Relaxed structures from a DFT study of the Mo-terminated A15 Mo3Si(001) / 7 F atoms per nm² / Mo2Si-terminated A15 Mo3Si(001) junction

They can include metastable forms and reference structures, such as a clean host or a free molecule. Learned potentials proposed many of the starting structures, and made any amorphous part.

The stack (F5Mo84Si28), relaxed in r2SCAN under constraints:
117
Lattice="6.9069 0 0 -3.4535 10.3604 0 0 0 37" pbc="T T F"
Mo 1.727 1.727 6.5
Mo -1.727 5.18 6.5
Mo 1.727 8.634 6.5
Si 0 0 7.721
Mo 4.317 0.863 7.721
Mo -0.863 2.59 7.721
Si 3.453 3.453 7.721
Mo 0.863 4.317 7.721
Mo 2.59 6.044 7.721
Si 0 6.907 7.721
Mo -2.59 7.77 7.721
Mo -0.863 9.497 7.721
Mo 1.727 1.727 8.942
Mo -1.727 5.18 8.942
Mo 1.727 8.634 8.942
Si 3.453 0 10.163
Mo 6.044 0.863 10.163
Mo 4.317 2.59 10.163
Si 0 3.453 10.163
Mo 2.59 4.317 10.163
Mo 0.863 6.044 10.163
Si 3.453 6.907 10.163
Mo -0.863 7.77 10.163
Mo -2.59 9.497 10.163
Mo 1.726 1.723 11.425
Mo -1.721 5.179 11.439
Mo 1.72 8.632 11.428
Mo 4.305 0.856 12.594
Mo 6.04 2.596 12.601
Si 3.453 3.465 12.575
Mo 0.859 4.305 12.607
Mo 2.584 6.04 12.594
Si 0.021 6.888 12.607
Mo -2.589 7.765 12.574
Mo -0.861 9.496 12.603
Si -3.446 10.349 12.579
Mo 1.709 1.721 13.899
Mo -1.695 5.178 13.937
Mo 1.728 8.644 13.905
Mo 4.336 2.576 14.944
Si 3.494 6.901 14.936
Mo -0.879 7.779 14.912
Mo 6.03 0.874 14.951
Mo 2.618 4.319 14.969
Mo -2.611 9.449 15.015
Si 3.395 0.003 15.06
Si 0.036 3.48 15.06
Mo 0.875 6.081 15.094
Mo 1.518 8.679 16.422
Mo 1.697 1.706 16.509
Mo -1.617 5.215 16.599
F 1.464 6.627 17.149
Si 6.746 0.027 17.184
Si 3.517 3.368 17.159
Mo 4.211 0.811 17.384
Mo -0.836 2.631 17.362
Mo 1.089 4.408 17.401
Mo -1.179 9.239 17.387
F -0.866 7.088 17.633
F 3.887 5.944 17.929
F 4.136 8.176 18.571
Mo 0.812 0.857 19.309
Mo 2.56 2.601 19.315
Mo 2.38 9.354 19.298
Mo 4.401 4.411 19.355
Mo -0.685 6.011 19.397
Si 0.012 3.467 19.515
Si -0.106 10.252 19.475
F 2.079 7.222 19.562
Mo 5.14 1.695 20.21
Mo 1.704 5.19 20.363
Mo -1.762 8.59 20.389
Si 3.397 10.32 21.623
Mo 2.558 0.826 21.729
Mo 0.844 2.537 21.745
Si 3.456 3.425 21.659
Mo 4.329 6.03 21.704
Si -0.043 6.908 21.689
Mo 2.577 7.689 21.652
Mo 0.841 9.466 21.729
Mo -0.874 4.274 21.773
Mo 5.16 1.686 22.787
Mo 1.705 5.118 22.829
Mo -1.768 8.607 22.843
Mo 0.837 0.811 24.107
Mo 2.578 2.553 24.106
Mo 4.288 4.27 24.112
Mo -0.882 6.014 24.111
Si 3.418 6.864 24.12
Mo 0.841 7.729 24.102
Mo 2.578 9.46 24.092
Si -0.013 10.324 24.144
Si -0.025 3.4 24.162
Mo 5.159 1.683 25.327
Mo 1.705 5.137 25.327
Mo -1.748 8.59 25.327
Mo 2.569 0.82 26.548
Mo 0.842 2.547 26.548
Si 3.432 3.41 26.548
Mo -0.885 4.273 26.548
Mo 4.295 6 26.548
Si -0.021 6.863 26.548
Mo 2.569 7.727 26.548
Mo 0.842 9.454 26.548
Si 3.432 10.317 26.548
Mo 5.159 1.683 27.769
Mo 1.705 5.137 27.769
Mo -1.748 8.59 27.769
Mo 0.842 0.82 28.99
Mo 2.569 2.547 28.99
Si -0.021 3.41 28.99
Mo 4.295 4.273 28.99
Mo -0.885 6 28.99
Si 3.432 6.863 28.99
Mo 0.842 7.727 28.99
Mo 2.569 9.454 28.99
Si -0.021 10.317 28.99

The stack (F5Mo84Si28), relaxed in r2SCAN under constraints:
117
Lattice="6.9069 0 0 -3.4535 10.3604 0 0 0 37" pbc="T T F"
Mo 1.727 1.727 6.5
Mo -1.727 5.18 6.5
Mo 1.727 8.634 6.5
Si 0 0 7.721
Mo 4.317 0.863 7.721
Mo -0.863 2.59 7.721
Si 3.453 3.453 7.721
Mo 0.863 4.317 7.721
Mo 2.59 6.044 7.721
Si 0 6.907 7.721
Mo -2.59 7.77 7.721
Mo -0.863 9.497 7.721
Mo 1.727 1.727 8.942
Mo -1.727 5.18 8.942
Mo 1.727 8.634 8.942
Si 3.453 0 10.163
Mo 6.044 0.863 10.163
Mo 4.317 2.59 10.163
Si 0 3.453 10.163
Mo 2.59 4.317 10.163
Mo 0.863 6.044 10.163
Si 3.453 6.907 10.163
Mo -0.863 7.77 10.163
Mo -2.59 9.497 10.163
Mo 1.724 1.73 11.425
Mo -1.725 5.176 11.441
Mo 1.721 8.63 11.411
Mo 4.305 0.861 12.59
Mo -0.866 2.599 12.607
Si 3.446 3.466 12.585
Mo 0.861 4.306 12.617
Mo 2.588 6.043 12.609
Si 0.016 6.885 12.596
Mo 4.315 7.763 12.575
Mo -0.859 9.499 12.593
Si -3.448 10.357 12.576
Mo 1.714 1.72 13.901
Mo -1.706 5.177 13.931
Mo 1.723 8.649 13.869
Mo -0.86 7.777 14.903
Mo 6.022 0.858 14.959
Mo 4.324 2.566 14.953
Mo 2.612 4.338 15.008
Si 3.484 6.906 15
Mo -2.607 9.46 14.989
Si -0.038 10.353 15.05
Si 0.049 3.466 15.075
Mo 0.878 6.094 15.064
Mo 1.608 8.6 16.365
Mo 1.684 1.712 16.514
Mo -1.483 5.103 16.545
Si 3.564 3.35 17.178
F 1.184 6.682 17.174
Si 3.318 10.309 17.179
Mo -1.092 9.326 17.31
Mo 4.214 0.76 17.417
Mo -0.822 2.573 17.372
Mo 1.134 4.483 17.463
F -1.273 7.045 17.591
F 2.74 5.581 18.566
F 3.736 7.934 18.752
Mo 2.198 9.319 19.245
Mo 0.663 0.795 19.34
Mo 2.417 2.474 19.267
Mo -0.853 5.971 19.335
Mo 4.321 4.369 19.365
Si -0.086 3.436 19.512
Si -0.256 10.216 19.512
F 1.633 7.346 19.703
Mo 4.994 1.676 20.23
Mo 1.602 5.079 20.372
Mo -1.973 8.538 20.365
Si 3.22 10.279 21.638
Si 3.285 3.387 21.659
Mo 4.135 6.006 21.733
Si -0.249 6.86 21.709
Mo 2.385 7.675 21.706
Mo 2.389 0.799 21.754
Mo 0.682 2.512 21.755
Mo -1.032 4.259 21.772
Mo 0.66 9.449 21.764
Mo 5.001 1.665 22.801
Mo 1.53 5.099 22.836
Mo -1.942 8.583 22.839
Mo 0.664 0.79 24.118
Mo 2.412 2.533 24.12
Mo 4.12 4.247 24.118
Mo -1.052 5.994 24.13
Si 3.252 6.845 24.143
Mo 0.667 7.706 24.12
Mo 2.409 9.44 24.116
Si -0.197 3.381 24.169
Si -0.183 10.301 24.164
Mo 4.989 1.664 25.339
Mo 1.536 5.118 25.339
Mo -1.917 8.571 25.339
Mo 2.399 0.801 26.56
Mo 0.673 2.528 26.56
Si 3.263 3.391 26.56
Mo -1.054 4.254 26.56
Mo 4.126 5.981 26.56
Si -0.191 6.844 26.56
Mo 2.399 7.708 26.56
Mo 0.673 9.435 26.56
Si 3.263 10.298 26.56
Mo 4.989 1.664 27.781
Mo 1.536 5.118 27.781
Mo -1.917 8.571 27.781
Mo 0.673 0.801 29.002
Mo 2.399 2.528 29.002
Si -0.191 3.391 29.002
Mo 4.126 4.254 29.002
Mo -1.054 5.981 29.002
Si 3.263 6.844 29.002
Mo 0.673 7.708 29.002
Mo 2.399 9.435 29.002
Si -0.191 10.298 29.002

The stack (F5Mo84Si28), relaxed in r2SCAN under constraints:
117
Lattice="6.9069 0 0 -3.4535 10.3604 0 0 0 37" pbc="T T F"
Mo 1.727 1.727 6.5
Mo -1.727 5.18 6.5
Mo 1.727 8.634 6.5
Si 0 0 7.721
Mo 4.317 0.863 7.721
Mo -0.863 2.59 7.721
Si 3.453 3.453 7.721
Mo 0.863 4.317 7.721
Mo 2.59 6.044 7.721
Si 0 6.907 7.721
Mo -2.59 7.77 7.721
Mo -0.863 9.497 7.721
Mo 1.727 1.727 8.942
Mo -1.727 5.18 8.942
Mo 1.727 8.634 8.942
Si 3.453 0 10.163
Mo 6.044 0.863 10.163
Mo 4.317 2.59 10.163
Si 0 3.453 10.163
Mo 2.59 4.317 10.163
Mo 0.863 6.044 10.163
Si 3.453 6.907 10.163
Mo -0.863 7.77 10.163
Mo -2.59 9.497 10.163
Mo 1.724 1.719 11.423
Mo -1.719 5.179 11.428
Mo 1.718 8.635 11.441
Mo 4.313 0.858 12.602
Mo -0.861 2.593 12.596
Si 3.451 3.46 12.568
Mo 0.857 4.318 12.601
Mo 2.587 6.04 12.571
Si 0.013 6.905 12.613
Mo -2.583 7.77 12.565
Mo -0.859 9.5 12.616
Si 3.454 10.348 12.589
Mo 1.714 1.724 13.902
Mo -1.692 5.178 13.914
Mo 1.723 8.638 13.951
Mo 4.348 2.594 14.943
Mo 2.609 4.314 14.95
Si 3.509 6.895 14.881
Mo 6.039 0.877 14.979
Si 0.051 3.474 15.04
Mo -0.888 7.757 14.984
Mo -2.608 9.457 15.027
Si 3.408 0.03 15.058
Mo 0.868 6.094 15.073
Mo 1.705 1.721 16.519
Mo -1.592 5.168 16.526
Mo 1.451 8.743 16.502
F 1.694 6.563 17.02
Si 3.507 3.414 17.162
Si 3.329 10.315 17.215
Mo 4.274 0.916 17.39
Mo -0.798 2.656 17.369
Mo 1.064 4.514 17.359
Mo -1.136 9.366 17.368
F 3.967 6.061 17.791
F 0.238 7.924 18.204
F -2.099 7.949 18.582
Mo 0.657 0.986 19.334
Mo 2.458 2.797 19.311
Mo 4.352 4.581 19.293
Mo -0.732 6.273 19.341
Mo 2.274 9.587 19.404
Si 3.247 0.232 19.493
Si -0.048 3.728 19.48
F 2.302 7.43 19.528
Mo 5.07 1.964 20.231
Mo 1.7 5.437 20.33
Mo -1.808 8.854 20.445
Si 3.398 3.678 21.638
Si -0.067 7.143 21.646
Si 6.785 0.206 21.677
Mo 0.776 2.784 21.722
Mo -0.923 4.542 21.729
Mo 4.279 6.275 21.706
Mo 2.525 7.935 21.658
Mo 0.768 9.702 21.743
Mo 2.49 1.077 21.754
Mo 5.094 1.944 22.797
Mo 1.655 5.368 22.813
Mo -1.832 8.844 22.864
Mo 0.777 1.063 24.117
Mo 2.515 2.806 24.106
Si -0.081 3.65 24.149
Mo 4.234 4.515 24.101
Mo -0.936 6.256 24.098
Si 3.354 7.102 24.123
Mo 0.782 7.97 24.107
Mo 2.516 9.702 24.101
Si 3.382 0.211 24.152
Mo 5.099 1.931 25.329
Mo 1.645 5.384 25.329
Mo -1.808 8.838 25.329
Si 6.826 0.204 26.55
Mo 2.509 1.067 26.55
Mo 0.782 2.794 26.55
Si 3.372 3.657 26.55
Mo -0.945 4.521 26.55
Mo 4.236 6.247 26.55
Si -0.081 7.111 26.55
Mo 2.509 7.974 26.55
Mo 0.782 9.701 26.55
Mo 5.099 1.931 27.771
Mo 1.645 5.384 27.771
Mo -1.808 8.838 27.771
Si 3.372 0.204 28.992
Mo 0.782 1.067 28.992
Mo 2.509 2.794 28.992
Si -0.081 3.657 28.992
Mo 4.236 4.521 28.992
Mo -0.945 6.247 28.992
Si 3.372 7.111 28.992
Mo 0.782 7.974 28.992
Mo 2.509 9.701 28.992

The stack (F5Mo84Si28), relaxed in r2SCAN under constraints:
117
Lattice="6.9069 0 0 -3.4535 10.3604 0 0 0 37" pbc="T T F"
Mo 1.727 1.727 6.5
Mo -1.727 5.18 6.5
Mo 1.727 8.634 6.5
Si 0 0 7.721
Mo 4.317 0.863 7.721
Mo -0.863 2.59 7.721
Si 3.453 3.453 7.721
Mo 0.863 4.317 7.721
Mo 2.59 6.044 7.721
Si 0 6.907 7.721
Mo -2.59 7.77 7.721
Mo -0.863 9.497 7.721
Mo 1.727 1.727 8.942
Mo -1.727 5.18 8.942
Mo 1.727 8.634 8.942
Si 3.453 0 10.163
Mo 6.044 0.863 10.163
Mo 4.317 2.59 10.163
Si 0 3.453 10.163
Mo 2.59 4.317 10.163
Mo 0.863 6.044 10.163
Si 3.453 6.907 10.163
Mo -0.863 7.77 10.163
Mo -2.59 9.497 10.163
Mo 1.726 1.726 11.425
Mo 1.722 8.626 11.428
Mo 5.179 5.179 11.464
Mo 4.312 0.854 12.594
Mo -0.859 2.6 12.605
Si 3.454 3.46 12.585
Mo 0.867 4.308 12.603
Mo 2.594 6.043 12.577
Si -0.003 6.893 12.585
Mo 4.306 7.77 12.569
Mo -0.857 9.494 12.598
Si 3.447 10.355 12.58
Mo 1.722 1.719 13.899
Mo 1.726 8.614 13.912
Mo 5.168 5.192 13.966
Mo -0.848 7.765 14.935
Si 3.431 0.018 15.041
Mo 6.026 0.857 14.983
Mo 4.33 2.585 14.964
Mo 2.582 4.331 14.99
Mo 0.841 6.036 14.963
Si 3.458 6.903 15.009
Mo -2.568 9.508 14.967
Si 0.039 3.437 15.064
Mo 1.703 1.749 16.517
Mo 1.581 8.661 16.453
Mo -1.286 5.137 16.669
F 3.186 7.133 16.709
Si 3.578 3.405 17.177
Si 3.353 10.326 17.222
Mo -1.079 9.315 17.26
Mo 4.221 0.788 17.416
Mo -0.83 2.565 17.399
Mo 1.161 4.493 17.413
F -1.34 7.157 17.658
F 1.128 7.721 18.328
F 2.621 5.676 18.6
F 3.664 7.821 19.017
Mo 0.734 0.819 19.348
Mo 2.525 2.491 19.299
Mo 4.376 4.435 19.35
Mo -0.715 6.04 19.316
Mo 2.255 9.285 19.36
Si -0.012 3.469 19.494
Si -0.199 10.265 19.511
Mo 5.093 1.701 20.248
Mo 1.678 5.092 20.411
Mo -1.911 8.576 20.411
Si -0.049 6.89 21.64
Si 3.398 3.421 21.666
Mo 4.244 6.044 21.724
Mo 0.792 9.443 21.723
Si 3.342 10.334 21.668
Mo 2.507 0.831 21.765
Mo 0.788 2.549 21.756
Mo -0.928 4.302 21.757
Mo 2.517 7.731 21.802
Mo 5.102 1.694 22.811
Mo 1.657 5.134 22.862
Mo -1.796 8.607 22.852
Mo 0.783 0.824 24.132
Mo 2.527 2.571 24.13
Mo 4.244 4.281 24.123
Mo -0.917 6.018 24.12
Mo 0.781 7.737 24.136
Mo 2.522 9.472 24.125
Si -0.082 3.407 24.169
Si 3.39 6.866 24.163
Si -0.062 10.332 24.159
Mo 5.107 1.693 25.35
Mo 1.654 5.146 25.35
Mo -1.799 8.6 25.35
Mo 2.517 0.83 26.571
Mo 0.791 2.556 26.571
Si 3.381 3.42 26.571
Mo -0.936 4.283 26.571
Mo 4.244 6.01 26.571
Si -0.073 6.873 26.571
Mo 2.517 7.737 26.571
Mo 0.791 9.463 26.571
Si 3.381 10.327 26.571
Mo 5.107 1.693 27.792
Mo 1.654 5.146 27.792
Mo -1.799 8.6 27.792
Mo 0.791 0.83 29.013
Mo 2.517 2.556 29.013
Si -0.073 3.42 29.013
Mo 4.244 4.283 29.013
Mo -0.936 6.01 29.013
Si 3.381 6.873 29.013
Mo 0.791 7.737 29.013
Mo 2.517 9.463 29.013
Si -0.073 10.327 29.013

The stack (F5Mo84Si28), relaxed in r2SCAN under constraints:
117
Lattice="6.9069 0 0 -3.4535 10.3604 0 0 0 37" pbc="T T F"
Mo 1.727 1.727 6.5
Mo -1.727 5.18 6.5
Mo 1.727 8.634 6.5
Si 0 0 7.721
Mo 4.317 0.863 7.721
Mo -0.863 2.59 7.721
Si 3.453 3.453 7.721
Mo 0.863 4.317 7.721
Mo 2.59 6.044 7.721
Si 0 6.907 7.721
Mo -2.59 7.77 7.721
Mo -0.863 9.497 7.721
Mo 1.727 1.727 8.942
Mo -1.727 5.18 8.942
Mo 1.727 8.634 8.942
Si 3.453 0 10.163
Mo 6.044 0.863 10.163
Mo 4.317 2.59 10.163
Si 0 3.453 10.163
Mo 2.59 4.317 10.163
Mo 0.863 6.044 10.163
Si 3.453 6.907 10.163
Mo -0.863 7.77 10.163
Mo -2.59 9.497 10.163
Mo 1.728 1.727 11.423
Mo -1.722 5.183 11.436
Mo 1.725 8.636 11.453
Mo 4.318 0.854 12.588
Mo -0.856 2.601 12.606
Si 3.455 3.462 12.578
Mo 0.863 4.311 12.599
Mo 2.594 6.047 12.583
Si -0.001 6.912 12.579
Mo 4.308 7.765 12.577
Mo -0.864 9.501 12.589
Si -3.451 10.355 12.589
Mo 1.719 1.736 13.9
Mo 5.179 5.179 13.929
Mo 1.765 8.617 13.956
Mo 0.891 6.052 14.921
Mo -0.807 7.791 14.934
Si 3.404 0.06 15.005
Mo 6.031 0.863 14.984
Mo 4.327 2.581 14.96
Mo 2.583 4.311 14.987
Mo -2.578 9.478 14.995
Si 0.048 3.447 15.069
Si 3.474 6.9 15.051
Mo 1.702 1.704 16.513
Mo -1.488 5.132 16.495
Mo 1.312 8.767 16.531
F 3.837 6.661 16.749
Si 3.539 3.417 17.19
Si 3.321 10.354 17.228
Mo -1.107 9.357 17.326
Mo 4.236 0.886 17.424
Mo -0.81 2.623 17.398
Mo 1.148 4.508 17.413
F 0.044 6.336 17.658
F 1.975 7.807 18.204
F -1.82 7.694 18.517
F 2.612 5.663 18.654
Mo 2.418 2.544 19.292
Mo 0.636 0.819 19.401
Mo 4.322 4.449 19.406
Si 3.225 0.024 19.531
Si -0.057 3.505 19.548
Mo -0.862 6.077 19.502
Mo 2.22 9.39 19.479
Mo 5.031 1.797 20.291
Mo 1.651 5.134 20.484
Mo -1.907 8.641 20.481
Si 6.759 0.042 21.74
Si 3.349 3.471 21.713
Si -0.064 6.957 21.742
Mo 2.465 0.885 21.803
Mo 0.746 2.607 21.809
Mo -0.969 4.369 21.817
Mo 4.192 6.107 21.787
Mo 2.501 7.799 21.809
Mo 0.77 9.512 21.773
Mo 5.053 1.761 22.868
Mo 1.62 5.193 22.923
Mo -1.849 8.673 22.908
Si 3.348 0.034 24.213
Mo 0.744 0.883 24.191
Mo 2.478 2.629 24.187
Si -0.126 3.466 24.224
Mo 4.196 4.337 24.184
Mo -0.97 6.075 24.178
Si 3.34 6.932 24.218
Mo 0.739 7.796 24.205
Mo 2.478 9.527 24.177
Mo 5.063 1.753 25.409
Mo 1.61 5.207 25.409
Mo -1.843 8.66 25.409
Si 6.79 0.026 26.63
Mo 2.473 0.89 26.63
Mo 0.747 2.617 26.63
Si 3.337 3.48 26.63
Mo -0.98 4.343 26.63
Mo 4.2 6.07 26.63
Si -0.117 6.933 26.63
Mo 2.473 7.797 26.63
Mo 0.747 9.523 26.63
Mo 5.063 1.753 27.851
Mo 1.61 5.207 27.851
Mo -1.843 8.66 27.851
Si 3.337 0.026 29.072
Mo 0.747 0.89 29.072
Mo 2.473 2.617 29.072
Si -0.117 3.48 29.072
Mo 4.2 4.343 29.072
Mo -0.98 6.07 29.072
Si 3.337 6.933 29.072
Mo 0.747 7.797 29.072
Mo 2.473 9.523 29.072

The stack (F5Mo84Si28), relaxed in r2SCAN under constraints:
117
Lattice="6.9069 0 0 -3.4535 10.3604 0 0 0 37" pbc="T T F"
Mo 1.727 1.727 6.5
Mo -1.727 5.18 6.5
Mo 1.727 8.634 6.5
Si 0 0 7.721
Mo 4.317 0.863 7.721
Mo -0.863 2.59 7.721
Si 3.453 3.453 7.721
Mo 0.863 4.317 7.721
Mo 2.59 6.044 7.721
Si 0 6.907 7.721
Mo -2.59 7.77 7.721
Mo -0.863 9.497 7.721
Mo 1.727 1.727 8.942
Mo -1.727 5.18 8.942
Mo 1.727 8.634 8.942
Si 3.453 0 10.163
Mo 6.044 0.863 10.163
Mo 4.317 2.59 10.163
Si 0 3.453 10.163
Mo 2.59 4.317 10.163
Mo 0.863 6.044 10.163
Si 3.453 6.907 10.163
Mo -0.863 7.77 10.163
Mo -2.59 9.497 10.163
Mo 1.725 1.72 11.428
Mo -1.723 5.178 11.4
Mo 1.725 8.639 11.448
Mo 4.313 0.859 12.605
Mo -0.862 2.589 12.605
Si 3.446 3.454 12.584
Mo 0.856 4.316 12.604
Mo 2.591 6.032 12.581
Si 0.018 6.91 12.602
Mo -2.585 7.765 12.568
Mo -0.861 9.5 12.617
Si -3.449 10.355 12.605
Mo 1.711 1.723 13.915
Mo -1.686 5.158 13.87
Mo 1.743 8.643 13.943
Si 3.527 6.875 14.914
Mo 6.024 0.863 15.029
Mo 4.345 2.6 14.966
Si 0.044 3.47 15.047
Mo 2.597 4.322 14.995
Mo 0.893 6.098 15.028
Mo -0.884 7.762 14.957
Mo -2.601 9.458 15.033
Si 3.413 0.058 15.05
Mo -1.724 5.177 16.357
Mo 1.691 1.68 16.529
Mo 1.385 8.715 16.501
F 1.77 6.789 17.093
Si 3.458 3.404 17.207
Mo -0.989 9.42 17.343
Si 3.302 10.255 17.27
Mo -0.778 2.696 17.402
Mo 1.051 4.496 17.376
Mo 4.277 0.946 17.481
F -0.365 6.169 17.693
F 4.045 6.023 17.944
F -1.807 7.945 18.589
Mo 2.254 2.766 19.33
Mo 0.448 0.953 19.416
Mo 2.017 9.522 19.407
Mo 4.138 4.518 19.459
Si 3.08 0.224 19.562
Si -0.231 3.697 19.592
Mo -1.042 6.25 19.632
F 1.987 7.371 19.593
Mo 4.881 1.935 20.338
Mo 1.469 5.399 20.466
Mo -2.014 8.817 20.54
Si 6.569 0.16 21.747
Si 3.181 3.625 21.741
Mo 2.308 7.914 21.747
Mo 2.286 1.035 21.835
Mo 0.58 2.747 21.822
Si -0.264 7.105 21.825
Mo 0.569 9.665 21.836
Mo -1.139 4.497 21.868
Mo 4.042 6.237 21.85
Mo 4.887 1.895 22.903
Mo 1.456 5.321 22.93
Mo -2.048 8.812 22.954
Mo 0.571 1.016 24.209
Mo 2.306 2.755 24.216
Mo 4.021 4.461 24.222
Mo -1.151 6.209 24.216
Si 3.149 7.066 24.237
Mo 0.577 7.933 24.219
Mo 2.31 9.659 24.205
Si 3.174 0.166 24.251
Si -0.289 3.602 24.258
Mo 4.892 1.886 25.437
Mo 1.438 5.34 25.437
Mo -2.015 8.793 25.437
Si 6.618 0.159 26.658
Mo 2.301 1.023 26.658
Mo 0.575 2.749 26.658
Si 3.165 3.613 26.658
Mo -1.152 4.476 26.658
Mo 4.028 6.203 26.658
Si -0.289 7.066 26.658
Mo 2.301 7.93 26.658
Mo 0.575 9.656 26.658
Mo 4.892 1.886 27.879
Mo 1.438 5.34 27.879
Mo -2.015 8.793 27.879
Si 3.165 0.159 29.1
Mo 0.575 1.023 29.1
Mo 2.301 2.749 29.1
Si -0.289 3.613 29.1
Mo 4.028 4.476 29.1
Mo -1.152 6.203 29.1
Si 3.165 7.066 29.1
Mo 0.575 7.93 29.1
Mo 2.301 9.656 29.1

The stack (F5Mo84Si28), relaxed in r2SCAN under constraints:
117
Lattice="6.9069 0 0 -3.4535 10.3604 0 0 0 37" pbc="T T F"
Mo 1.727 1.727 6.5
Mo -1.727 5.18 6.5
Mo 1.727 8.634 6.5
Si 0 0 7.721
Mo 4.317 0.863 7.721
Mo -0.863 2.59 7.721
Si 3.453 3.453 7.721
Mo 0.863 4.317 7.721
Mo 2.59 6.044 7.721
Si 0 6.907 7.721
Mo -2.59 7.77 7.721
Mo -0.863 9.497 7.721
Mo 1.727 1.727 8.942
Mo -1.727 5.18 8.942
Mo 1.727 8.634 8.942
Si 3.453 0 10.163
Mo 6.044 0.863 10.163
Mo 4.317 2.59 10.163
Si 0 3.453 10.163
Mo 2.59 4.317 10.163
Mo 0.863 6.044 10.163
Si 3.453 6.907 10.163
Mo -0.863 7.77 10.163
Mo -2.59 9.497 10.163
Mo 1.725 1.726 11.424
Mo -1.724 5.185 11.441
Mo 1.726 8.626 11.444
Mo 4.315 0.854 12.594
Mo -0.86 2.598 12.602
Si 3.454 3.461 12.577
Mo 0.857 4.316 12.608
Mo 2.592 6.041 12.598
Si 0.02 6.897 12.605
Mo 4.317 7.762 12.566
Mo -0.858 9.498 12.587
Si -3.451 10.356 12.578
Mo 1.722 1.73 13.895
Mo -1.706 5.18 13.925
Mo 1.756 8.621 13.936
Mo 4.335 2.579 14.948
Mo -0.855 7.778 14.926
Si 3.416 0.033 15.022
Mo 6.035 0.86 14.975
Mo 2.578 4.303 14.975
Si 3.509 6.888 15.007
Mo -2.577 9.471 14.97
Si 0.048 3.447 15.071
Mo 0.859 6.08 15.075
Mo 1.699 1.69 16.522
Mo -1.542 5.086 16.524
Mo 1.407 8.704 16.476
F 3.772 6.666 16.716
Si 3.527 3.37 17.174
F 1.256 6.741 17.206
Si 3.338 10.256 17.19
Mo -1.064 9.316 17.321
Mo 4.257 0.85 17.389
Mo -0.815 2.586 17.382
Mo 1.064 4.524 17.429
F -1.826 7.641 18.462
F 2.768 5.56 18.594
Mo 0.677 0.816 19.341
Mo 2.465 2.522 19.276
Mo 4.4 4.407 19.326
Mo -0.77 6.024 19.3
Mo 2.22 9.497 19.33
Si 3.261 0.013 19.492
Si -0.004 3.47 19.498
F 2.079 7.493 19.569
Mo 5.065 1.788 20.254
Mo 1.696 5.108 20.386
Mo -1.79 8.629 20.408
Mo 2.508 7.76 21.646
Si 3.388 3.465 21.658
Mo -0.923 4.351 21.738
Mo 4.247 6.083 21.725
Si -0.084 6.929 21.657
Si 3.331 10.353 21.667
Mo 2.483 0.872 21.76
Mo 0.775 2.581 21.753
Mo 0.76 9.52 21.771
Mo 5.097 1.746 22.81
Mo 1.641 5.178 22.838
Mo -1.832 8.651 22.845
Mo 0.773 0.868 24.126
Mo 2.513 2.613 24.12
Mo 4.229 4.324 24.113
Mo -0.942 6.066 24.112
Si 3.356 6.922 24.133
Mo 0.779 7.776 24.111
Mo 2.515 9.512 24.111
Si 3.376 0.016 24.163
Si -0.091 3.459 24.16
Mo 5.097 1.739 25.338
Mo 1.644 5.192 25.338
Mo -1.81 8.646 25.338
Si 6.824 0.012 26.559
Mo 2.507 0.876 26.559
Mo 0.78 2.602 26.559
Si 3.37 3.466 26.559
Mo -0.947 4.329 26.559
Mo 4.234 6.056 26.559
Si -0.083 6.919 26.559
Mo 2.507 7.782 26.559
Mo 0.78 9.509 26.559
Mo 5.097 1.739 27.78
Mo 1.644 5.192 27.78
Mo -1.81 8.646 27.78
Si 3.37 0.012 29.001
Mo 0.78 0.876 29.001
Mo 2.507 2.602 29.001
Si -0.083 3.466 29.001
Mo 4.234 4.329 29.001
Mo -0.947 6.056 29.001
Si 3.37 6.919 29.001
Mo 0.78 7.782 29.001
Mo 2.507 9.509 29.001
